First-principles data

At the r2SCAN level, La2YZrP4 [P2/m] (remark: metallic, and in good metals electrons carry most of the heat) shows a bulk over shear modulus of 1.56, a longitudinal sound speed of 5.85 km/s, a transverse sound speed of 3.44 km/s, a mean sound speed of 3.81 km/s, a Debye temperature of 394 K and a minimum lattice thermal conductivity of 0.86 W/(m K). According to r2SCAN, BaLa$_2$In$_2$O$_7$ [P4$_2$/mnm] has a bulk over shear modulus of 2.41, a longitudinal sound speed of 5.54 km/s, a transverse sound speed of 2.86 km/s, a mean sound speed of 3.21 km/s, a Debye temperature of 385 K and a minimum lattice thermal conductivity of 1.0 W/(m K). According to r2SCAN+rVV10, Sr$_6$Bi$_3$O$_2$ [I4/mmm] (remark: metallic, and in good metals electrons carry most of the heat) has a bulk over shear modulus of 2.27, a longitudinal sound speed of 3.37 km/s, a transverse sound speed of 1.78 km/s, a mean sound speed of 1.98 km/s, a Debye temperature of 189 K and a minimum lattice thermal conductivity of 0.39 W/(m K). According to r2SCAN, CuTa$_4$S$_8$ [F$\bar{4}$3m] (remark: metallic, and in good metals electrons carry most of the heat) has a bulk over shear modulus of 2.36, a longitudinal sound speed of 4.59 km/s, a transverse sound speed of 2.39 km/s, a mean sound speed of 2.67 km/s, a Debye temperature of 299 K and a minimum lattice thermal conductivity of 0.74 W/(m K). According to r2SCAN+rVV10, Rb$_4$PdAs$_2$S$_8$ [P$\bar{1}$] has a bulk over shear modulus of 2.24, a longitudinal sound speed of 2.75 km/s, a transverse sound speed of 1.46 km/s, a mean sound speed of 1.63 km/s, a Debye temperature of 159 K and a minimum lattice thermal conductivity of 0.34 W/(m K). At the r2SCAN level, Mg$_2$Zn$_7$ [R$\bar{3}$m] (remark: metallic, and in good metals electrons carry most of the heat) shows a bulk over shear modulus of 2.03, a longitudinal sound speed of 4.65 km/s, a transverse sound speed of 2.53 km/s, a mean sound speed of 2.83 km/s, a Debye temperature of 335 K and a minimum lattice thermal conductivity of 0.85 W/(m K). According to r2SCAN, HfNiAs [Pnma] (remark: metallic, and in good metals electrons carry most of the heat) has a bulk over shear modulus of 2.41, a longitudinal sound speed of 4.91 km/s, a transverse sound speed of 2.54 km/s, a mean sound speed of 2.84 km/s, a Debye temperature of 343 K and a minimum lattice thermal conductivity of 0.92 W/(m K). According to r2SCAN, YRuBN [P4/nmm] (remark: metallic, and in good metals electrons carry most of the heat) has a bulk over shear modulus of 2.29, a longitudinal sound speed of 6.85 km/s, a transverse sound speed of 3.60 km/s, a mean sound speed of 4.02 km/s, a Debye temperature of 515 K and a minimum lattice thermal conductivity of 1.4 W/(m K). At the r2SCAN+rVV10 level, Y$_2$BiS [R$\bar{3}$m] (remark: metallic, and in good metals electrons carry most of the heat) shows a bulk over shear modulus of 1.63, a longitudinal sound speed of 4.53 km/s, a transverse sound speed of 2.63 km/s, a mean sound speed of 2.92 km/s, a Debye temperature of 295 K and a minimum lattice thermal conductivity of 0.63 W/(m K). At the r2SCAN level, orthorhombic vanadium chromium arsenide (VCrAs2) [No. 26] (remark: metallic, and in good metals electrons carry most of the heat) shows a bulk over shear modulus of 1.23, a longitudinal sound speed of 5.55 km/s, a transverse sound speed of 3.46 km/s, a mean sound speed of 3.81 km/s, a Debye temperature of 447 K and a minimum lattice thermal conductivity of 1.1 W/(m K). According to r2SCAN+rVV10, YbAl$_2$Cl$_8$ [I4$_1$/acd] has a bulk over shear modulus of 5.70, a longitudinal sound speed of 2.67 km/s, a transverse sound speed of 1.01 km/s, a mean sound speed of 1.14 km/s, a Debye temperature of 112 K and a minimum lattice thermal conductivity of 0.28 W/(m K). According to r2SCAN, Sc$_2$CO [R$\bar{3}$m] has a bulk over shear modulus of 1.36, a longitudinal sound speed of 9.16 km/s, a transverse sound speed of 5.59 km/s, a mean sound speed of 6.17 km/s, a Debye temperature of 803 K and a minimum lattice thermal conductivity of 2.2 W/(m K). At the r2SCAN level, Ba$_3$Ca$_2$Au$_4$Zn$_2$ [P$\bar{3}$m1] (remark: metallic, and in good metals electrons carry most of the heat) shows a bulk over shear modulus of 3.24, a longitudinal sound speed of 2.71 km/s, a transverse sound speed of 1.27 km/s, a mean sound speed of 1.43 km/s, a Debye temperature of 136 K and a minimum lattice thermal conductivity of 0.30 W/(m K). According to r2SCAN, BaAg$_2$Si$_2$ [I4/mmm] (remark: metallic, and in good metals electrons carry most of the heat) has a bulk over shear modulus of 1.73, a longitudinal sound speed of 4.46 km/s, a transverse sound speed of 2.55 km/s, a mean sound speed of 2.83 km/s, a Debye temperature of 302 K and a minimum lattice thermal conductivity of 0.68 W/(m K). According to r2SCAN, Co$_{16}$Ni$_{13}$ [I$\bar{4}$3m] (remark: metallic, and in good metals electrons carry most of the heat) has a bulk over shear modulus of 3.36, a longitudinal sound speed of 5.70 km/s, a transverse sound speed of 2.63 km/s, a mean sound speed of 2.96 km/s, a Debye temperature of 399 K and a minimum lattice thermal conductivity of 1.2 W/(m K). According to r2SCAN, SrRh$_6$SiSb$_3$ [P$\bar{6}$m2] (remark: metallic, and in good metals electrons carry most of the heat) has a bulk over shear modulus of 2.25, a longitudinal sound speed of 5.24 km/s, a transverse sound speed of 2.77 km/s, a mean sound speed of 3.10 km/s, a Debye temperature of 356 K and a minimum lattice thermal conductivity of 0.89 W/(m K). At the r2SCAN level, Cu$_2$V$_2$O$_7$ (copper pyrovanadate) [C2/m] shows a bulk over shear modulus of 1.73, a longitudinal sound speed of 4.66 km/s, a transverse sound speed of 2.66 km/s, a mean sound speed of 2.95 km/s, a Debye temperature of 372 K and a minimum lattice thermal conductivity of 0.99 W/(m K). At the r2SCAN level, La$_4$Ni$_2$Ru [I$\bar{4}$2d] (remark: metallic, and in good metals electrons carry most of the heat) shows a bulk over shear modulus of 4.72, a longitudinal sound speed of 3.00 km/s, a transverse sound speed of 1.22 km/s, a mean sound speed of 1.38 km/s, a Debye temperature of 140 K and a minimum lattice thermal conductivity of 0.35 W/(m K). At the r2SCAN level, Mg$_5$In$_2$Sn$_2$ [C2/m] (remark: metallic, and in good metals electrons carry most of the heat) shows a bulk over shear modulus of 2.29, a longitudinal sound speed of 4.00 km/s, a transverse sound speed of 2.10 km/s, a mean sound speed of 2.35 km/s, a Debye temperature of 242 K and a minimum lattice thermal conductivity of 0.55 W/(m K). At the r2SCAN level, Hf4AlC2O [P-6m2] (remark: metallic, and in good metals electrons carry most of the heat) shows a bulk over shear modulus of 1.48, a longitudinal sound speed of 5.41 km/s, a transverse sound speed of 3.22 km/s, a mean sound speed of 3.57 km/s, a Debye temperature of 437 K and a minimum lattice thermal conductivity of 1.1 W/(m K). According to r2SCAN, YHfCoAs$_2$ [P6$_3$mc] has a bulk over shear modulus of 1.65, a longitudinal sound speed of 5.10 km/s, a transverse sound speed of 2.95 km/s, a mean sound speed of 3.28 km/s, a Debye temperature of 367 K and a minimum lattice thermal conductivity of 0.87 W/(m K). At the r2SCAN level, LaHfPd$_6$ [P4/mmm] (remark: metallic, and in good metals electrons carry most of the heat) shows a bulk over shear modulus of 2.30, a longitudinal sound speed of 4.47 km/s, a transverse sound speed of 2.35 km/s, a mean sound speed of 2.63 km/s, a Debye temperature of 303 K and a minimum lattice thermal conductivity of 0.77 W/(m K). According to r2SCAN, Li$_4$SeO$_5$ [C2/c] has a bulk over shear modulus of 1.73, a longitudinal sound speed of 6.41 km/s, a transverse sound speed of 3.66 km/s, a mean sound speed of 4.07 km/s, a Debye temperature of 570 K and a minimum lattice thermal conductivity of 1.7 W/(m K). According to r2SCAN, CaAgIn$_3$ [I4mm] (remark: metallic, and in good metals electrons carry most of the heat) has a bulk over shear modulus of 2.23, a longitudinal sound speed of 3.62 km/s, a transverse sound speed of 1.92 km/s, a mean sound speed of 2.14 km/s, a Debye temperature of 217 K and a minimum lattice thermal conductivity of 0.48 W/(m K). At the r2SCAN level, Sc4AgAl3 [Pmmm] (remark: metallic, and in good metals electrons carry most of the heat) shows a bulk over shear modulus of 2.05, a longitudinal sound speed of 5.91 km/s, a transverse sound speed of 3.21 km/s, a mean sound speed of 3.58 km/s, a Debye temperature of 396 K and a minimum lattice thermal conductivity of 0.95 W/(m K). According to r2SCAN+U, Mg$_5$CoO$_6$ [C2/m] has a bulk over shear modulus of 1.38, a longitudinal sound speed of 9.07 km/s, a transverse sound speed of 5.50 km/s, a mean sound speed of 6.08 km/s, a Debye temperature of 859 K and a minimum lattice thermal conductivity of 2.5 W/(m K). According to r2SCAN, HfTi$_4$Rh [C2/m] (remark: metallic, and in good metals electrons carry most of the heat) has a bulk over shear modulus of 2.08, a longitudinal sound speed of 5.34 km/s, a transverse sound speed of 2.89 km/s, a mean sound speed of 3.23 km/s, a Debye temperature of 373 K and a minimum lattice thermal conductivity of 0.93 W/(m K). At the r2SCAN+U+rVV10 level, Mg$_3$MnCl$_8$ [R$\bar{3}$m] shows a bulk over shear modulus of 1.75, a longitudinal sound speed of 4.06 km/s, a transverse sound speed of 2.31 km/s, a mean sound speed of 2.57 km/s, a Debye temperature of 272 K and a minimum lattice thermal conductivity of 0.61 W/(m K). At the r2SCAN+rVV10 level, C$_9$H$_9$ClO$_3$ [P2$_1$] shows a bulk over shear modulus of 2.56, a longitudinal sound speed of 3.43 km/s, a transverse sound speed of 1.74 km/s, a mean sound speed of 1.95 km/s, a Debye temperature of 272 K and a minimum lattice thermal conductivity of 0.84 W/(m K). At the r2SCAN level, Zr$_3$PdIn$_4$ [P4/mmm] (remark: metallic, and in good metals electrons carry most of the heat) shows a bulk over shear modulus of 2.04, a longitudinal sound speed of 4.59 km/s, a transverse sound speed of 2.50 km/s, a mean sound speed of 2.79 km/s, a Debye temperature of 302 K and a minimum lattice thermal conductivity of 0.70 W/(m K). According to r2SCAN, AlGe [P$\bar{1}$] has a bulk over shear modulus of 1.42, a longitudinal sound speed of 5.57 km/s, a transverse sound speed of 3.35 km/s, a mean sound speed of 3.71 km/s, a Debye temperature of 399 K and a minimum lattice thermal conductivity of 0.89 W/(m K). According to r2SCAN, hexagonal lanthanum zinc aluminum sulfide (La3ZnAlS7) [No. 173] has a bulk over shear modulus of 2.04, a longitudinal sound speed of 4.74 km/s, a transverse sound speed of 2.58 km/s, a mean sound speed of 2.88 km/s, a Debye temperature of 300 K and a minimum lattice thermal conductivity of 0.68 W/(m K).